Simulation summary

the reaction MoO2Br2* + H* → MoO2Br* + HBr* on Si-terminated hexagonal MoSi2(10-11) was studied in RPBE//rev-vdW-DF2 (remark: this method puts whole depositions too far uphill), where its reaction energy (each species adsorbed separately) equals 0.81 eV.